LAK on r2SCAN geometries predicts that an O atom (bonded to 1 In and 3 Zn; 2.42 Å from the defect) at an O vacancy (charge +2; the missing O was bonded to 4 Zn; nearest metals Zn at 2.0 Å, Zn at 2.4 Å, Zn at 2.8 Å, Zn at 2.8 Å and Zn at 3.1 Å) in amorphous In-Zn oxide (In:Zn = 1:2) (remark: such values missed their lab check; a learned potential made the glass; includes a lasting rearrangement of the glass) has a C_Q (e²qQ/h) of ¹⁷O of 3.95 MHz.
r2SCAN meta-GGA gives an O atom (bonded to 1 In, 1 Ga and 1 Zn; 2.78 Å from the defect) at interstitial H (charge -1; as H on metal; nearest metals Ga at 1.6 Å, Zn at 2.6 Å, Ga at 2.8 Å, Zn at 2.9 Å and In at 3.0 Å) in amorphous mixed oxide of indium, gallium and zinc in the atomic proportions 1:2:1 (remark: such values missed their lab check; a learned potential made the glass; usually not the lowest form at this charge; includes a lasting rearrangement of the glass) a C_Q (e²qQ/h) of ¹⁷O of 5.21 MHz and an EFG asymmetry parameter η of 0.33.
HSE06 on r2SCAN geometries gives an O atom (bonded to 3 In at 2.08 to 2.17 Å) in am-In$_{2}$O$_{3}$ (non-defective cell, melt-quench realization 7) (remark: such values missed their lab check; a learned potential made the glass) a C_Q (e²qQ/h) of ¹⁷O of 5.84 MHz.
HSE06 on r2SCAN geometries gives an O atom (bonded to 2 Ga and 1 Zn; 3.94 Å from the defect) at an O vacancy holding one H (charge -1; as H on metal; the missing O was bonded to 1 In and 2 Ga; nearest metals In at 1.7 Å, Ga at 1.9 Å, Ga at 1.9 Å, Ga at 3.2 Å and Ga at 3.6 Å) in amorphous mixed oxide of indium, gallium and zinc in the atomic proportions 1:4:1 (remark: such values missed their lab check; a learned potential made the glass; metals trap two of the electrons, and in HSE06 such forms are almost never as stable as charge +1; the sign means little, as η is near 1) a C_Q (e²qQ/h) of ¹⁷O of -5.11 MHz.
LAK on r2SCAN geometries predicts that an O atom (bonded to 3 In; 2.97 Å from the defect) at interstitial H (charge -1; as H on metal; nearest metals In at 1.8 Å, In at 2.7 Å, Zn at 2.9 Å, In at 2.9 Å and Zn at 3.5 Å) in amorphous In-Zn oxide (In:Zn = 1:1) (remark: such values missed their lab check; a learned potential made the glass; the structure isn't a minimum in HSE06; usually not the lowest form at this charge) has a C_Q (e²qQ/h) of ¹⁷O of 4.07 MHz.
LAK on r2SCAN geometries gives an O atom (bonded to 3 Ga; 3.27 Å from the defect) at an O vacancy holding one H (charge +1; as H on metal; the missing O was bonded to 1 In and 2 Ga; nearest metals Ga at 1.7 Å, Ga at 1.8 Å, In at 2.6 Å, Ga at 3.3 Å and In at 3.7 Å) in In-Ga-O in the amorphous phase (In:Ga at. ratio 1:5) (remark: such values missed their lab check; a learned potential made the glass) a C_Q (e²qQ/h) of ¹⁷O of 5.19 MHz.
LAK on r2SCAN geometries gives an O atom (bonded to 1 In and 2 Ga; 2.94 Å from the defect) at an O vacancy (charge 0; the missing O was bonded to 3 In and 1 Ga; nearest metals Ga at 1.6 Å, In at 2.0 Å, In at 2.3 Å, In at 2.7 Å and Ga at 3.4 Å) in In-Ga-O in the amorphous phase (In:Ga at. ratio 3:1) (remark: such values missed their lab check; a learned potential made the glass; it may ionize in a larger cell) a C_Q (e²qQ/h) of ¹⁷O of 5.08 MHz.
LAK on r2SCAN geometries predicts that an O atom (bonded to 2 Ga and 1 Zn; 2.67 Å from the defect) at an O vacancy (charge 0; the missing O was bonded to 2 Ga and 1 Zn; nearest metals Ga at 1.6 Å, Ga at 1.6 Å, Zn at 2.3 Å, Ga at 2.9 Å and Ga at 3.2 Å) in amorphous Ga-Zn oxide (Ga:Zn = 5:1) (remark: such values missed their lab check; a learned potential made the glass) has a C_Q (e²qQ/h) of ¹⁷O of 5.28 MHz.
LAK on r2SCAN geometries predicts that an O atom (bonded to 2 In and 2 Zn; 3.89 Å from the defect) at two interstitial H from a split H2 (charge 0; as one H on metal and a hydroxyl; the metals nearest to either H are Zn at 1.7 Å, In at 2.1 Å, Zn at 2.5 Å, Zn at 2.5 Å and In at 2.7 Å) in melt-quenched amorphous InGaZnO$_{4}$ (quench rate 270 K/ps) (remark: such values missed their lab check; a learned potential made the glass) has a C_Q (e²qQ/h) of ¹⁷O of 3.74 MHz.
r2SCAN meta-GGA predicts that an O atom (bonded to 1 Ga and 4 Zn at 1.85 to 2.41 Å) in amorphous mixed oxide of indium, gallium and zinc in the atomic proportions 2:1:3 (non-defective cell, melt-quench realization 4) (remark: such values missed their lab check; a learned potential made the glass) has a C_Q (e²qQ/h) of ¹⁷O of -1.56 MHz and an EFG asymmetry parameter η of 0.72.
LAK on r2SCAN geometries predicts that an O atom (bonded to 1 In and 2 Ga; 3.64 Å from the defect) at an O vacancy (charge 0; the missing O was bonded to 1 In and 2 Ga; nearest metals Ga at 1.6 Å, Ga at 1.6 Å, In at 2.3 Å, Ga at 3.5 Å and Ga at 3.8 Å) in amorphous mixed oxide of indium, gallium and zinc in the atomic proportions 2:3:1 (remark: such values missed their lab check; a learned potential made the glass) has a C_Q (e²qQ/h) of ¹⁷O of 3.11 MHz.
HSE06 on r2SCAN geometries predicts that an O atom (bonded to 3 In and 1 Ga at 1.92 to 2.30 Å) in In-Ga-O in the amorphous phase (In:Ga at. ratio 2:1) (non-defective cell, melt-quench realization 7) (remark: such values missed their lab check; a learned potential made the glass) has a C_Q (e²qQ/h) of ¹⁷O of 3.29 MHz.
LAK on r2SCAN geometries gives an O atom (bonded to 2 In and 1 Zn; 2.86 Å from the defect) at an O vacancy (charge 0; the missing O was bonded to 3 In and 1 Zn; nearest metals In at 1.6 Å, Zn at 1.8 Å, In at 2.0 Å, In at 2.9 Å and In at 3.7 Å) in In-Zn-O in the amorphous phase (In:Zn at. ratio 2:1) (remark: such values missed their lab check; a learned potential made the glass; includes a lasting rearrangement of the glass) a C_Q (e²qQ/h) of ¹⁷O of 3.45 MHz.
LAK on r2SCAN geometries gives an O atom (bonded to 3 In and 1 Zn; 3.53 Å from the defect) at interstitial H (charge -1; as H on metal; nearest metals Zn at 1.6 Å, In at 1.9 Å, Ga at 2.8 Å, In at 2.9 Å and Ga at 3.0 Å) in amorphous mixed oxide of indium, gallium and zinc in the atomic proportions 4:1:1 (remark: such values missed their lab check; a learned potential made the glass; usually not the lowest form at this charge; includes a lasting rearrangement of the glass) a C_Q (e²qQ/h) of ¹⁷O of -2.10 MHz.
LAK on r2SCAN geometries gives an O atom (neighbours Zn at 1.95 Å (which has 4 O), Zn at 1.98 Å (4 O), In at 2.13 Å (5 O), Zn at 2.21 Å (4 O); 2.35 Å from the defect) at an O vacancy (charge +2; the missing O was bonded to 2 In and 2 Zn; nearest metals In at 2.2 Å, Zn at 2.5 Å, Zn at 2.5 Å, Zn at 2.9 Å and Zn at 3.2 Å) in amorphous mixed oxide of indium, gallium and zinc in the atomic proportions 5:1:6 (remark: such values missed their lab check; a learned potential made the glass; includes a lasting rearrangement of the glass) a C_Q (e²qQ/h) of ¹⁷O of 1.88 MHz and an EFG asymmetry parameter η of 0.56.
r2SCAN meta-GGA gives an O atom (bonded to 3 Ga; 3.37 Å from the defect) at an O vacancy (charge +2; the missing O was bonded to 1 In and 2 Ga; nearest metals In at 2.4 Å, Ga at 2.9 Å, In at 3.3 Å, Ga at 3.4 Å and Ga at 3.5 Å) in In-Ga-O in the amorphous phase (In:Ga at. ratio 1:1) (remark: such values missed their lab check; a learned potential made the glass; includes a lasting rearrangement of the glass) a C_Q (e²qQ/h) of ¹⁷O of 5.31 MHz and an EFG asymmetry parameter η of 0.44.
LAK on r2SCAN geometries gives an O atom (bonded to 1 In and 3 Zn; to 3 Zn without the defect; 2.47 Å from the defect) at interstitial H (charge -1; as a hydroxyl; nearest metals In at 2.6 Å, Zn at 2.7 Å, In at 2.7 Å, Zn at 2.9 Å and Zn at 2.9 Å) in In-Zn-O in the amorphous phase (In:Zn at. ratio 1:3) (remark: such values missed their lab check; a learned potential made the glass; it may ionize in a larger cell; metals trap two of the electrons, and in HSE06 such forms are almost never as stable as charge +1; includes a lasting rearrangement of the glass) a C_Q (e²qQ/h) of ¹⁷O of -2.29 MHz.
LAK on r2SCAN geometries predicts that an O atom (bonded to 2 In and 1 Ga; 2.32 Å from the defect) at interstitial H (charge -1; as H on metal; nearest metals Ga at 1.7 Å, Zn at 1.7 Å, Ga at 2.4 Å, In at 2.9 Å and In at 2.9 Å) in amorphous mixed oxide of indium, gallium and zinc in the atomic proportions 3:2:1 (remark: such values missed their lab check; a learned potential made the glass; usually not the lowest form at this charge) has a C_Q (e²qQ/h) of ¹⁷O of 5.38 MHz.
HSE06 on r2SCAN geometries predicts that an O atom (bonded to 1 Ga and 2 Zn; 3.22 Å from the defect) at interstitial H (charge -1; as H on metal; nearest metals Zn at 1.6 Å, Ga at 2.9 Å, Zn at 3.0 Å, Zn at 3.2 Å and Ga at 3.4 Å) in Ga-Zn-O in the amorphous phase (Ga:Zn at. ratio 1:2) (remark: such values missed their lab check; a learned potential made the glass; usually not the lowest form at this charge) has a C_Q (e²qQ/h) of ¹⁷O of 4.15 MHz.
HSE06 on r2SCAN geometries gives an O atom (bonded to 3 In and 1 Zn; 2.63 Å from the defect) at an O vacancy holding two H (charge +2; as one H on metal and a hydroxyl; the missing O was bonded to 4 In; nearest metals In at 2.1 Å, In at 2.5 Å, In at 2.6 Å, In at 3.1 Å and In at 3.7 Å) in amorphous mixed oxide of indium, gallium and zinc in the atomic proportions 3:1:1 (remark: such values missed their lab check; a learned potential made the glass) a C_Q (e²qQ/h) of ¹⁷O of 2.47 MHz.
r2SCAN meta-GGA predicts that an O atom (bonded to 2 In and 2 Zn at 1.91 to 2.24 Å) in amorphous mixed oxide of indium, gallium and zinc in the atomic proportions 1:1:2 (non-defective cell, melt-quench realization 7) (remark: such values missed their lab check; a learned potential made the glass) has a C_Q (e²qQ/h) of ¹⁷O of -1.94 MHz and an EFG asymmetry parameter η of 0.48.
r2SCAN meta-GGA predicts that an O atom (bonded to 2 Ga and 1 Zn at 1.82 to 1.96 Å) (the higher in coupling of 2 such) in Ga-Zn-O in the amorphous phase (Ga:Zn at. ratio 1:1) (non-defective cell, melt-quench realization 4) (remark: such values missed their lab check; a learned potential made the glass) has a C_Q (e²qQ/h) of ¹⁷O of 5.82 MHz and an EFG asymmetry parameter η of 0.24.
r2SCAN meta-GGA predicts that an O atom (bonded to 2 Ga and 1 Zn; 2.91 Å from the defect) at interstitial H (charge -1; as H on metal; nearest metals Ga at 1.5 Å, Ga at 2.6 Å, Ga at 2.8 Å, Ga at 3.1 Å and Zn at 3.1 Å) in amorphous Ga-Zn oxide (Ga:Zn = 2:1) (remark: such values missed their lab check; a learned potential made the glass; usually not the lowest form at this charge; includes a lasting rearrangement of the glass) has a C_Q (e²qQ/h) of ¹⁷O of 5.10 MHz and an EFG asymmetry parameter η of 0.46.
LAK on r2SCAN geometries gives an O atom (bonded to 4 Zn; 3.10 Å from the defect) at interstitial H (charge +1; as a hydroxyl; nearest metals Zn at 2.4 Å, Zn at 2.5 Å, Zn at 2.6 Å, Zn at 2.6 Å and Ga at 2.8 Å) in amorphous Ga-Zn oxide (Ga:Zn = 1:5) (remark: such values missed their lab check; a learned potential made the glass) a C_Q (e²qQ/h) of ¹⁷O of -2.01 MHz.